First-principles data

According to rev-vdW-DF2 with spin-orbit coupling, a 5-layer stack of WSe2 in AbA CaC AbA BcB CaC stacking (stacking sequence read from the bottom up, capital letters denote anions) (remark: not checked against measurements) has a conduction band minimum relative to the vacuum above (at 0.56 of the way from Γ to K) of -4.234 eV, a share of the conduction band minimum on layer 1 from the bottom of 14 %, a share of the conduction band minimum on layer 2 from the bottom of 42 %, a share of the conduction band minimum on layer 3 from the bottom of 30 %, a share of the conduction band minimum on layer 4 from the bottom of 12 % and a share of the conduction band minimum on layer 5 from the bottom of 2 %.
At the r2SCAN+rVV10 level, a 5-layer stack of BN in Ab Ca Bc Ca Ac stacking (sites lettered from the bottom, anions in capitals) (remark: not checked against measurements) shows a conduction band minimum relative to the vacuum above (at M) of -1.204 eV, a share of the conduction band minimum on layer 1 from the bottom of 15 %, a share of the conduction band minimum on layer 2 from the bottom of 21 %, a share of the conduction band minimum on layer 3 from the bottom of 24 %, a share of the conduction band minimum on layer 4 from the bottom of 26 % and a share of the conduction band minimum on layer 5 from the bottom of 14 %.